1. Cd2ZnSe2Te (Cm), neutral Vac_Cd center (site 4 of 4), pure-element reservoirs, 36-atom supercell: GGA-PBEsol defect formation energy 2.66 eV
2. InAl5Sb6 (C222), neutral Al vacancy (site 2 of 3), 24-atom cell, from the pure elements: GGA-PBE (remark: doubtful: it includes the strain energy of another functional's geometry) defect formation energy 2.29 eV
3. ordered Sn0.125Ge0.875 (Pmm2), neutral Sn_Ge center (site 1 of 7), in the tin-rich limit, using a cell of 32 atoms: MACE-MPA-0 (machine-learned potential) defect formation energy 0.24 eV
4. Sn3SSe5 (P31m), neutral Vac_Sn center, pure-element reservoirs, 27-atom supercell: r²SCAN+D3(BJ) (remark: doubtful: the cell, or its vacuum, may be too small for this result) defect formation energy 3.41 eV
5. HfTaSi2 (R-3m), neutral Ta-on-Hf antisite, 28-atom cell, from the pure elements: PET-OMAD-S (machine-learned potential) defect formation energy 0.94 eV
6. CdZn5Se5Te (Cm), neutral Zn vacancy (site 3 of 5), 36-atom cell, from the pure elements: GGA-PBEsol defect formation energy 2.97 eV
7. TiZrN2 (P4/mmm), neutral Ti vacancy, 32-atom cell, from the pure elements: r²SCAN+rVV10 defect formation energy 2.75 eV
8. copper (Fm-3m), neutral H_i center, pure-element reservoirs, 27-atom supercell: PET-OMAD-S (machine-learned potential) defect formation energy 0.24 eV